Computed values

B-Ta2O5 (C2/c)
functional: PBEsol
average distance from the Ta site to its 6 nearest neighbors: 2.000 Å

Hf3 N5 Zr2 (Immm, No. 71)
functional: r2SCAN
remark: doubtful: it includes the strain energy of another functional's geometry
E_f: -1.99 eV/atom

Hf2 Ni1 Ru1 Si2 (R-3m, No. 166)
functional: LDA
cell volume per atom: 16.6 Å³/atom

Ge1 Si5 (P3m1, No. 156), uniaxial strain ∥ [0001]: +2%
functional: PET-OMAD-S (machine-learned potential)
cell volume per atom: 20.7 Å³/atom